Simulation summary

| compound | space group | system | method | remark | result |
|---|---|---|---|---|---|
| Zr3TaN4(01-15) slab | R-3m, rhombohedral | - | r2SCAN | - | surface formation energy 1.71 J m⁻² |
| PbTi2O6 | C2/m, monoclinic | - | HSE06 | - | calculated minimum direct energy gap 2.58 eV; calculated band gap including spin-orbit coupling 2.29 eV |
| Ti16NiSi31 | C2, monoclinic | - | r2SCAN | - | ΔH_f -0.50 eV per atom |
| Ba2HoAsO6 | Fm-3m, cubic | - | HSE06 | 4f levels left out | calculated minimum direct energy gap 5.30 eV |
| ZrMoMn(110) slab | Cmcm, orthorhombic | - | r2SCAN | - | E_ad (intact NH3, r2SCAN) -1.18 eV |
| Li4Mo3O8 | C2, monoclinic | - | r²SCAN+U | - | OH adsorption free energy -1.16 eV; overpotential for water oxidation to O₂ 1.67 V; free energy change from *OH to *O 0.31 eV; unsigned offset of the step free energy ΔG(OH → O) from 1.6 eV 1.29 eV |
| arsenopyrite-type FeAsSe | - | - | r2SCAN | - | cell volume per atom 15.7 Å³/atom |
| CsSmCdTe3 | Cmcm, orthorhombic | - | HSE06 | 4f levels left out | calculated minimum direct energy gap 2.22 eV; calculated band gap including spin-orbit coupling 1.91 eV |
| Y2InGaGe(102) slab | Pmc2_1, orthorhombic | - | r2SCAN | - | surface formation energy 1.11 J m⁻² |
| Lu2W3O12 | Pbcn, orthorhombic | Va_{O}^{×} defect, O-rich | r2SCAN | - | defect formation enthalpy ΔH_f 5.49 eV |
| Ru3Rh2 | P2_1/m, monoclinic | - | r2SCAN | - | net magnetization 0.00 μB/atom |
| LiSH | Pcca, orthorhombic | - | r²SCAN+rVV10 | - | calculated band-gap energy 3.86 eV |
| NiSn(BO3)2 | R-3, rhombohedral | - | r²SCAN+U+rVV10 | - | ΔH_f -2.20 eV per atom |
| Al54PN53 | R3, rhombohedral | - | r2SCAN | - | ΔH_f -1.59 eV per atom |
| PtGeS | Pca2_1, orthorhombic | - | HSE06 with spin-orbit coupling | - | minimum direct gap minus fundamental gap from HSE06 with spin-orbit coupling 0.56 eV; SOC-induced band gap narrowing (HSE06) -0.01 eV |
| Mn2ZnN(010) slab | Cmcm, orthorhombic | - | r2SCAN | on (010), O next to Zn, H to Mn and Zn | ΔE‡_diss from H2O(g) (r²SCAN) 0.62 eV; dissociation barrier of adsorbed H2O (r2SCAN) 1.00 eV; E_TS for H2O dissociation in r2SCAN 0.621 eV; DFT-r2SCAN energy of side-by-side H2O dissociation products -0.66 eV |